Computed values

bare α-Al2O3 (0001) substrate, surface Al atom (bonded to 2 O, and to 2 F of the adsorbate; 0.9 Å above the adsorbate-free surface's top heavy atom) beside the adsorbed product of the step MoF6 → MoF5* + F*, at a coverage of 0.73/nm² | HSE06 ΔSCF on r²SCAN+rVV10 geometries (remark: its lab check passed, but had no case like this; the product may have lower forms) | XPS chemical shift of Al 2p3/2 from the substrate component: 0.27 eV